First-principles data

| Formula | Space group | System | Method | Remark | Result |
|---|---|---|---|---|---|
| overlayer of I atoms on the mixed Si/Ti termination of C54-type TiSi$_2$(131) (axes chosen so that a < b < c) | - | surface cell area 1.11 nm² | RPBE//rev-vdW-DF2 | not checked against measurements | E$_f$ per adsorbate at 6.3 nm⁻² (average, referenced to I2(g)) -1.14 eV; E$_f$ per adsorbate at 7.2 nm⁻² (average, referenced to I2(g)) -0.92 eV; E$_f$ per adsorbate at 8.1 nm⁻² (average, referenced to I2(g)) -0.74 eV |
| pristine RuAl (110) facet | - | S atom (bonded to 2 Ru and Al of the surface) of reacted H2S (split into S (on Al and Ru) and 2 × H (on Ru)), at a coverage of 1.00/nm² | r2SCAN ΔSCF on r2SCAN+rVV10 geometries | not checked against measurements; other products may be lower | work-function-corrected S 2p3/2 binding energy shift vs. S with 2 bonded H neighbours in H$_2$S vapour (Φ of the adsorbate-free surface added) -4.36 eV; initial-state component of the S 2p3/2 XPS chemical shift with respect to S coordinated by 2 H in gaseous H$_2$S, after addition of the adsorbate-free substrate's work function 0.45 eV; S 2p3/2 binding-energy shift due to final-state effects, relative to sulfur bonded to 2 hydrogen atoms in gaseous H$_2$S, after adding the work function of the surface without adsorbates -4.81 eV |
| gas-phase reaction SiH3(NEt2) → SiH3(NHEt) + C2H4 | - | - | ωB97M-V//PBE0-D3(BJ) | not checked against measurements | reaction enthalpy at 298 K 72.0 kJ mol⁻¹; ΔG$_r$ at 298 K and 1 bar 23 kJ mol⁻¹; ΔG$_r$ at 500 K and 1 bar -11 kJ mol⁻¹; ΔG$_r$ at 700 K and 1 bar -45 kJ mol⁻¹ |
| dissociation of adsorbed CH$_3$I into adsorbed CH$_3$ and I on the Al/Sc-terminated Al$_3$Sc(111) surface | - | - | optB88-vdW//rev-vdW-DF2 | not checked against measurements | reaction energy with each species adsorbed separately -1.53 eV |
| the aqueous equilibrium [Al(H2O)6]³⁺ + C6H5O7³⁻ ⇌ [Al(C6H5O7)(H2O)3] + 3 H2O | - | ligand, in any protonation state: citrate | ωB97M-V/SMD//B3LYP-D4 with 12 explicit outer waters | this method missed its lab check; the method's mean absolute error on like measurements is 1.8 log units | log K for binding at 25 °C 14.0; standard Gibbs free energy of reaction at 25 °C -80.2 kJ mol⁻¹ |
| Sr1 Zn5 | Pnma, orthorhombic | r²SCAN geometry, b < c < a setting | PBEsol | - | average Fermi velocity 5.58 ×10⁵ m/s |
| Cl-terminated Si(100)-(2×1), one Cl per surface dimer atom | - | reaction MoO2Cl2 → MoO2Cl2(Cl)* (in which the surface's Si-Cl bond parts, with what it took from the surface in brackets), 1.18 nm² supercell | HSE06-D3(BJ)//r2SCAN+rVV10 | r2SCAN+rVV10 missed its lab check on barriers | surface reaction barrier starting from the adsorbed state 0.53 eV; transition-state level, with the zero of energy at the separated reactants 0.12 eV |
| amorphous SiC:H with a hydrogen content of 42 at.% (simulation cell Si$_{40}$C$_{44}$H$_{60}$) | - | reaction Si-Si + HCl → Si-Cl + H-Si of one molecule with one Si-Si bond, site-averaged over 3 representative bonds | rev-vdW-DF2 on r2SCAN+rVV10 geometries | the same calculation in r2SCAN+rVV10 missed its lab check on reaction energies; the glass is a bond-switching model; many such bonds gave no path | Δ$_r$E relative to the infinitely separated molecule and glass, negative if exoergic 0.18 eV |
| densified a-SiO$_2$ | - | one He atom, most stable location in one simulation box, center-to-nearest-atom distance in undisturbed glass: 2.64 Å, shortest contact: He···O 2.68 Å | PBE0-D3(BJ) on r2SCAN+rVV10 geometries | not checked against measurements; the glass is a bond-switching model | gas insertion energy E$_{ins}$ (w.r.t. the free gas, negative for binding) 0.02 eV |
| m-hafnium(IV) oxide | - | palladium incorporated on the hafnium sublattice, M$_{tot}$ = 0 μ_B at q = 0, M$_{tot}$ = 1 μ_B at q = -1 | HSE06 + one-dimensional multiphonon theory | the host also self-traps holes; other routes probably dominate; depends on where the coupling is taken; such values missed their lab check badly, and real capture can be far faster | direct MPE hole capture cross section at 300 K (initial charge -1) 6e-20 cm²; direct MPE hole capture cross section at 150 K (initial charge -1) 3.3e-20 cm²; direct MPE hole capture cross section at 450 K (initial charge -1) 1.5e-19 cm²; hole trapping coefficient at 300 K via direct multiphonon emission, trap charge state -1 prior to capture 4e-13 cm³/s; E$_a$(σ$_p$) near 300 K, q = -1 before capture 0.05 eV |
| (0001) face of beta-Si$_3$N$_4$ carrying 6.0 NH$_2$ sites and 6.0 NH sites per nm² | - | band of the antisymmetric C-H stretch of CH3 bonded to O (5 modes per cell) at the reacting site after the step N-H* + Hf(OMe)4 → N-Hf(OMe)3* + MeOH, cell area 1.5 nm² | PBEsol | such values missed their lab check in r2SCAN+rVV10; the product may have lower forms | harmonic vibrational frequency (intensity-weighted average) 2917 1/cm |
| elemental rhodium | Fm-3m, cubic | freestanding 3.08-nm-thick (111)-oriented thin film, at 300 K, for charge transport in the [10-1] direction in a slab of 14 atomic planes | RPBE on rescaled r2SCAN geometries | not checked against measurements; functionals differ widely on its moments | G$_{ball}$/W 71.8 G₀/nm; ballistic conductance normalised to cross-sectional area 1.78 ×10¹⁵ S/m²; per-area ballistic conductance ratio (G/A)/(G/A)_bulk 0.790; fraction of bulk conductivity at the same constant scattering time 0.650 |
| bilayer of GaSe-type In2SSe (Se-In-In-S from the bottom) on InSe midway between AbbA BaaB and AbbA CbbC stacking | - | anion positions in capital letters, lowest plane first, strained to remove the lattice mismatch | HSE06-D3(BJ) on r2SCAN+rVV10 geometries | not checked against measurements; sensitive to the layer spacing, which this method didn't relax | energy relative to AbbA BaaB stacking 22.58 meV per unit cell |
| W (110), bare | - | reaction HfCl4 → HfCl3* + Cl* at a full inhibitor layer of butanethiol (bound by BuSH → C4H9* + S* + ½ H2; 2.7 per nm²), less one molecule per cell,, 1.48 nm² supercell | r2SCAN+rVV10 | not checked against measurements; an unconfirmed saddle | transition-state level, with the zero of energy at the separated reactants -2.31 eV; shift of the transition-state energy by the inhibitor, inhibited less uninhibited surface, each at its best site 0.71 eV |
| Ge(SiH$_3$)(OH)$_2$-SiH$_3$ + H$_2$O$_2$ reaction in water (Ge–Si bond oxidation, cluster model of SiGe) | - | with 3 extra water molecules treated explicitly, 1 mol L⁻¹ etchant, oxidation via a multistep mechanism | LC-ωPBE-D3(BJ)/SMD//B3LYP-D4 | this method missed its lab check; ωB97M-V's barriers for Ge and SiGe are far above those from measured etch rates | maximum Gibbs energy rise from the reactants or any minimum to a later transition state at 25 °C 110.6 kJ mol⁻¹; log10(k$_{Eyring}$/s⁻¹) per bond at 25 °C with 1 mol/L etchant -6.6 |
| adsorbed H$_2$O$_2$ on Ir(111) | - | - | r2SCAN+rVV10//rev-vdW-DF2 | the same calculation in rev-vdW-DF2 missed its lab check on binding energies | Gibbs free energy change on adsorption (harmonic) at 200 °C and 10 Pa 0.28 eV; Gibbs free energy change on adsorption (harmonic) at 300 °C and 10 Pa 0.51 eV; Gibbs free energy change on adsorption (harmonic) at 400 °C and 10 Pa 0.73 eV |